| formula | system | theory | remark | result |
|---|---|---|---|---|
| reaction Ru(C6H6)(chd)* → Ru(cyclo[CH2CHCHCHCHCH])(C6H6)* + H* on Ru(0001) precovered with 3.8 NH per nm² | 1.59 nm² cell, chd: 1,3-cyclohexadiene | harmonic transition-state theory on RPBE//rev-vdW-DF2 | may be too fast, as any rise to the separated fragments isn't counted; the reactant is unbound in this method, so this means little | log10(k1/s⁻¹), forward step, T = 200 °C 6.1; log10(k1/s⁻¹), forward step, T = 300 °C 7.2; log10(k1/s⁻¹), forward step, T = 400 °C 8.0 |
| elementary step COOH* + * → CO2* + H* on C54-TiSi2(111) with Si termination | - | harmonic transition-state theory on RPBE//rev-vdW-DF2 | - | log10(k1/s⁻¹), forward step, T = 200 °C 5.2; log10(k1/s⁻¹), forward step, T = 300 °C 6.6; log10(k1/s⁻¹), forward step, T = 400 °C 7.6; log₁₀(k_−1/s⁻¹), reverse step, per site with θ = 1 for each reacting adsorbate, T = 300 °C -2.4 |
| TaF3_ads → TaF2_ads + F_ads on silicon-terminated TaSi2(10-12) | - | harmonic transition-state theory on optB88-vdW//rev-vdW-DF2 | the same calculation in rev-vdW-DF2 missed its lab check on barriers | log10(k1/s⁻¹), forward step, T = 200 °C 7.6; log10(k1/s⁻¹), forward step, T = 300 °C 8.6; log10(k1/s⁻¹), forward step, T = 400 °C 9.3; log₁₀(k_−1/s⁻¹), reverse step, per site with θ = 1 for each reacting adsorbate, T = 300 °C 6.8; log10 of the reactive uptake coefficient per gas-surface collision at T = 300 °C 0.0 |
| reaction ring-C6* → chain-C6* on Al-terminated γ-TiAl(110) | chain-C6: a chain of bare carbon atoms, ring-C6: a ring of bare carbon atoms | harmonic transition-state theory on RPBE//rev-vdW-DF2 | the surface itself rearranges | log10(k1/s⁻¹), forward step, T = 200 °C 8.6; log10(k1/s⁻¹), forward step, T = 300 °C 9.5; log10(k1/s⁻¹), forward step, T = 400 °C 10.1; log10 kr (s⁻¹) for the reverse reaction at 300 °C -6.9 |
| the reaction RhCp(CO)2* → RhCp(CO)* + CO* on Rh(111) precovered with 10.2 O per nm² | 1.57 nm² cell | harmonic transition-state theory on optB88-vdW//rev-vdW-DF2 | the same calculation in rev-vdW-DF2 missed its lab check on clean surfaces' barriers; may be too fast, as any rise to the separated fragments isn't counted | log10(k1/s⁻¹), forward step, T = 200 °C 9.6; log10(k1/s⁻¹), forward step, T = 300 °C 10.1; log10(k1/s⁻¹), forward step, T = 400 °C 10.4; log10(reaction probability per collision from the gas) at 300 °C, site blocking by the layer ignored 0.0 |
| reaction Al(Cp)* → Al* + (Cp)* on Al-terminated Al3Ti(110) | - | harmonic transition-state theory on optB88-vdW//rev-vdW-DF2 | the same calculation in rev-vdW-DF2 missed its lab check on barriers | log10(k1/s⁻¹), forward step, T = 200 °C 4.8; log10(k1/s⁻¹), forward step, T = 300 °C 6.1; log10(k1/s⁻¹), forward step, T = 400 °C 7.1; log₁₀(k_−1/s⁻¹), reverse step, per site with θ = 1 for each reacting adsorbate, T = 300 °C 9.1; log10 of the reactive uptake coefficient per gas-surface collision at T = 300 °C 0.0 |
| loss of one H atom from adsorbed N(CH3)2 to the surface, forming CH3NCH2* and H*, on Si-terminated WSi2(112) in the tetragonal phase | - | harmonic transition-state theory on r²SCAN+rVV10//rev-vdW-DF2 | the same calculation in rev-vdW-DF2 missed its lab check on barriers | log10(k1/s⁻¹), forward step, T = 200 °C 0.9; log10(k1/s⁻¹), forward step, T = 300 °C 2.9; log10(k1/s⁻¹), forward step, T = 400 °C 4.3 |
| surface reaction SiCl2CH3_ads → CH3_ads + SiCl2_ads over Ni(111) | - | harmonic transition-state theory on r²SCAN+rVV10//rev-vdW-DF2 | the same calculation in rev-vdW-DF2 missed its lab check on barriers | log10(k1/s⁻¹), forward step, T = 200 °C 3.8; log10(k1/s⁻¹), forward step, T = 300 °C 5.3; log10(k1/s⁻¹), forward step, T = 400 °C 6.3; log₁₀(k_−1/s⁻¹), reverse step, per site with θ = 1 for each reacting adsorbate, T = 300 °C 6.5 |